Computed values

Formula, Space group, Case, Method, "Magnetic ions' share of the states at the poorer edge of the gap by DMFT, taken as 0 if there is no gap or a wide band sets it [%]"
VRhGe, Pnma, "double counting: fixed, bands: r2scan, kelvin: 600", r²SCAN+DMFT at 600 K with a fixed double counting, 0.00